Calculated properties

formula  case  functional  remark  ²⁹Si A-tensor principal component of least magnitude [MHz]  ²⁹Si A-tensor principal component of second-largest magnitude [MHz]  silicon-29 hyperfine interaction along the principal axis of strongest coupling [MHz]
diamond cubic Si  N<sub>Si</sub>-S<sub>Si</sub>, charge 0, spin 1/2, about C3v symmetry, nucleus: Si with 1 S at 2.31 Å and 3 Si at 2.33 to 2.35 Å, with the most spin, mean of 3 alike  HSE06  the cell is far too small for this state; sensitive to the k-mesh; the isotropic part lacks core polarization  -10.9  -10.9  -28.6
4H-SiC  substitutional phosphorus impurity at the carbon site neighboring a substitutional vanadium impurity at the silicon site, 4H polytype, charge +1, spin 1/2, on the quasi-cubic site of C and the quasi-cubic site of Si, about Cs symmetry, nucleus: Si with 4 C at 1.86 to 1.89 Å, 3.22 Å from the atom with the most spin, mean of 2 alike  HSE06  the isotropic part lacks core polarization  -7.49  -8.08  -10.4
hafnon (HfSiO<sub>4</sub>)  Ni<sub>Hf</sub>, charge -2, spin 1, about C2v symmetry, nucleus: Si with 4 O at 1.61 to 1.64 Å, 3.45 Å from the atom with the most spin, mean of 2 alike  HSE06  the isotropic part lacks core polarization  -2.28  -2.53  -4.05